Simulation summary

## zinc blende ZnS
PET-MAD-S 1.6 (machine-learned potential) results
energy per atom referenced to form 1 in space group P63mc: -1.74 meV atom⁻¹

## rock salt SiC (Fm-3m)
DFT (r2SCAN) results
remark: doubtful: it includes the strain energy of another functional's geometry
energy per atom referenced to form 1 in space group P63mc: 855.1 meV atom⁻¹